DFT (LDA) predicts that rutile TiO2 with 1 Ba for Ti and 2 interstitial H in 8 formula units (lowest arrangement found, stress-free, space group Cm, the ideal rutile cell's axes a ≤ b, single domain at 0 K and fixed strain) (remark: the same calculation in r2SCAN+rVV10 missed its lab check; the rutile cell is partly reconstructed; undoped rutile TiO2 comes out much too soft) has an avg. static dielectric constant κ of 31.7, a static k-value in the a direction of 30.0, a static relative permittivity along the b axis of 34.2 and a c-axis static dielectric constant of 31.0.
r²SCAN+rVV10 gives La/Nb co-substituted Pca2₁ ZrO2 (La on 6.25% of cation sites, Nb on 6.25% of cation sites) (0 GPa, Zr28La2Nb2O64 quasirandom supercell, single configuration) a direction-averaged clamped-strain static permittivity of 27.7, a static dielectric constant along the long a axis at fixed strain of 23.1, a static relative permittivity ε_r along the b axis at constant strain of 29.8 and a static relative permittivity ε_r along the polar c-axis at constant strain of 30.2.